Simulation summary

Calculations on monoclinic HfZrAs2P2 (#6) with PET-MAD-S 1.6 (machine-learned potential) yield an isotropic shear modulus μ (Hill approximation) of 72.59 GPa and a modulus of elasticity (Hill average) of 179.7 GPa.